Within DFT (r2SCAN), the (001) surface of RuAl6 (Cmcm) (ending in 2 Al over Al and, on the other side, ending in Al over RuAl2) is found to have a surface energy γ̄ (mean of top and bottom surfaces) of 1.31 J/m² and an average of the principal surface stresses (mean of both faces, tension positive) of 2.2 N/m.
A missing Se atom in AgZn2AlSe4 (I-42m, tetragonal) was studied in hybrid DFT (HSE06), where its (0/+2) defect level above the top of the valence band equals 0.99 eV and its (0/+2) defect level below the bottom of the conduction band equals 1.22 eV.
The (010) face of groatite (NaCaMn2(HPO4)2(PO4)) (terminated by half a layer of H4O4, with Na beneath, from the bulk band edges) was studied in r2SCAN+U, where its ionization potential equals 5.88 eV.
Within hybrid DFT (HSE06), a missing N atom in GaAl7N8 (Cm, monoclinic) (4b position, fractional coordinates 0.15, 0.25, 0.17) (remark: further charges may be stable) is found to have a (−2/−1) defect level above the top of the valence band of 5.17 eV and a (−2/−1) defect level below the bottom of the conduction band of 0.06 eV.
Interstitial H next to interstitial N in 4H-SiC (P63mc) was studied in hybrid DFT (HSE06), where its (0/+1) defect level above the top of the valence band equals 0.62 eV and its (0/+1) defect level below the bottom of the conduction band equals 2.52 eV.
a Mg4VN4(221) slab (P-1, triclinic) (N-terminated, with MgVN beneath) was studied in DFT (r2SCAN), where its mean of the two principal surface stresses (tension positive) equals 2.1 N/m.
Within hybrid DFT (HSE06), a Pr2Ta2O7Cl2(100) slab (C2/m, monoclinic) (terminated by Cl (out of OCl), with Pr, O (out of OCl) and O beneath, from the bulk band edges) (remark: 4f levels left out) is found to have an E_vac − E_CBM of 4.16 eV.
a Sc6Rh7Al16(111) slab (Fm-3m, cubic) (terminated by 3 Al, with Rh4Al2 beneath) was studied in DFT (r2SCAN), where its work function equals 4.44 eV.
The (101) surface of YCuOTe (P4/nmm) (ending in Y over CuO, from the bulk band edges) was studied in hybrid DFT (HSE06), where its ionization potential equals 3.59 eV.
Within r2SCAN with HSE06 band edges, O vacancy in weberite-type La3TaO7 (Cmcm) (site 16h at 0.12 0.32 0.53, in the growth that favours it most) (remark: further charges may be stable; By its imaginary polar vibration the perfect crystal would distort at 0 K, and these numbers are for the undistorted form) is found to have a defect formation enthalpy with the Fermi energy at midgap of -1.83 eV.
a TaRhP(001) slab (Pnma, orthorhombic) (Ta-terminated, with P beneath) was studied in DFT (r2SCAN), where its outward relaxation of surface Ta atoms relative to the slab center equals -0.20 Å.
Within r2SCAN with HSE06 band edges, interstitial Ba in BaTiO3 (Amm2) (remark: By its imaginary polar vibration the perfect crystal would distort at 0 K, and these numbers are for the undistorted form) is found to have an unpaired electron count at charge +2 of 0.00 and an unpaired electron count at charge +1 of 1.